We ran r2SCAN on tetragonal Ca$_{4}$CuMg$_{3}$ [P4/mmm] and found that its Ca 3d PDOS at E$_{F}$ (states/eV/Ca atom) is 0.85 and its Cu 3d PDOS at E$_{F}$ (states/eV/Cu atom) is 0.063.

When cubic Ag$_{3}$Pd [Pm$\bar{3}$m] is calculated with r2SCAN, the Pd 4d PDOS at E$_{F}$ (states/eV/Pd atom) is 0.18 and the Ag 4d PDOS at E$_{F}$ (states/eV/Ag atom) is 0.056.

We ran r2SCAN on tetragonal AuPtSc$_{2}$ [P4/mmm] and found that its Sc 3d PDOS at E$_{F}$ (states/eV/Sc atom) is 0.66, its Pt 5d PDOS at E$_{F}$ (states/eV/Pt atom) is 0.24 and its Au 5d PDOS at E$_{F}$ (states/eV/Au atom) is 0.10.

When Ca6Rh2N [P21/c] is calculated with r2SCAN, the Ca 3d PDOS at E$_{F}$ (states/eV/Ca atom) is 0.25, the Rh 4d PDOS at E$_{F}$ (states/eV/Rh atom) is 0.18 and the N 2p PDOS at E$_{F}$ (states/eV/N atom) is 0.23.

When Mg6Pt [Cmcm] is calculated with r2SCAN, the Pt 5d PDOS at E$_{F}$ (states/eV/Pt atom) is 0.13.

We ran r2SCAN+rVV10 on monoclinic Br$_{5}$ClLa$_{4}$ [C2/m] and found that its La 5d PDOS at E$_{F}$ (states/eV/La atom) is 0.55, its La 4f PDOS at E$_{F}$ (states/eV/La atom) is 0.15, its Br 4p PDOS at E$_{F}$ (states/eV/Br atom) is 0.028 and its Cl 3p PDOS at E$_{F}$ (states/eV/Cl atom) is 0.067.

We ran r2SCAN on tetragonal MnPt$_{3}$Sn$_{4}$Sr$_{2}$ [P$\bar{4}$m2] and found that its Sr 4d PDOS at E$_{F}$ (states/eV/Sr atom) is 0.35, its Mn 3d PDOS at E$_{F}$ (states/eV/Mn atom) is 0.43, its Pt 5d PDOS at E$_{F}$ (states/eV/Pt atom) is 0.26, its Sn 5s PDOS at E$_{F}$ (states/eV/Sn atom) is 0.038 and its Sn 5p PDOS at E$_{F}$ (states/eV/Sn atom) is 0.43.

When Fe2VTe3 [P21/m] is calculated with r2SCAN+rVV10, the Fe 3d PDOS at E$_{F}$ (states/eV/Fe atom) is 0.28, the V 3d PDOS at E$_{F}$ (states/eV/V atom) is 0.26, the Te 5s PDOS at E$_{F}$ (states/eV/Te atom) is 0.001 and the Te 5p PDOS at E$_{F}$ (states/eV/Te atom) is 0.069.

When monoclinic BiPSi [Pc] is calculated with r2SCAN+rVV10, the Si 3p PDOS at E$_{F}$ (states/eV/Si atom) is 0.011, the Bi 6s PDOS at E$_{F}$ (states/eV/Bi atom) is 0.025, the Bi 6p PDOS at E$_{F}$ (states/eV/Bi atom) is 0.33 and the P 3p PDOS at E$_{F}$ (states/eV/P atom) is 0.023.

We ran r2SCAN on orthorhombic B$_{2}$InY$_{2}$ [Cmmm] and found that its Y 4d PDOS at E$_{F}$ (states/eV/Y atom) is 0.82, its In 5s PDOS at E$_{F}$ (states/eV/In atom) is 0.055, its In 5p PDOS at E$_{F}$ (states/eV/In atom) is 0.29 and its B 2p PDOS at E$_{F}$ (states/eV/B atom) is 0.23.

We ran r2SCAN on rhombohedral Al$_{4}$Ni$_{2}$PtRu [R$\bar{3}$m] and found that its Ni 3d PDOS at E$_{F}$ (states/eV/Ni atom) is 0.90, its Ru 4d PDOS at E$_{F}$ (states/eV/Ru atom) is 0.86, its Pt 5d PDOS at E$_{F}$ (states/eV/Pt atom) is 0.60 and its Al 3p PDOS at E$_{F}$ (states/eV/Al atom) is 0.33.

When orthorhombic Al$_{5}$La$_{2}$Rh$_{3}$ [Ibam] is calculated with r2SCAN, the La 5d PDOS at E$_{F}$ (states/eV/La atom) is 0.73, the La 4f PDOS at E$_{F}$ (states/eV/La atom) is 0.075, the Rh 4d PDOS at E$_{F}$ (states/eV/Rh atom) is 0.38 and the Al 3p PDOS at E$_{F}$ (states/eV/Al atom) is 0.41.

When orthorhombic IrMn$_{3}$Ti$_{4}$ [Pmmm] is calculated with r2SCAN, the Ti 3d PDOS at E$_{F}$ (states/eV/Ti atom) is 0.35, the Mn 3d PDOS at E$_{F}$ (states/eV/Mn atom) is 0.80 and the Ir 5d PDOS at E$_{F}$ (states/eV/Ir atom) is 0.14.

We ran r2SCAN on orthorhombic Rh$_{3}$Ti$_{2}$Zr$_{3}$ [Immm] and found that its Zr 4d PDOS at E$_{F}$ (states/eV/Zr atom) is 0.74, its Ti 3d PDOS at E$_{F}$ (states/eV/Ti atom) is 0.89 and its Rh 4d PDOS at E$_{F}$ (states/eV/Rh atom) is 0.50.

When hexagonal AsPdY [P$\bar{6}$2m] is calculated with r2SCAN, the Y 4d PDOS at E$_{F}$ (states/eV/Y atom) is 0.19, the Pd 4d PDOS at E$_{F}$ (states/eV/Pd atom) is 0.047, the As 4s PDOS at E$_{F}$ (states/eV/As atom) is 0.006 and the As 4p PDOS at E$_{F}$ (states/eV/As atom) is 0.055.

We ran r2SCAN on Sr2Cu4GeP3 [P-4m2] and found that its Sr 4d PDOS at E$_{F}$ (states/eV/Sr atom) is 0.18, its Cu 3d PDOS at E$_{F}$ (states/eV/Cu atom) is 0.20, its Ge 4s PDOS at E$_{F}$ (states/eV/Ge atom) is 0.033, its Ge 4p PDOS at E$_{F}$ (states/eV/Ge atom) is 0.50 and its P 3p PDOS at E$_{F}$ (states/eV/P atom) is 0.44.